Computed values

With r²SCAN, we obtain for CaIr₂B₂ (space group Fddd) a mean Bader basin volume (Ca) of 13.0 Å³, a mean Bader basin volume (Ir) of 21.2 Å³ and a mean Bader basin volume (B) of 9.0 Å³.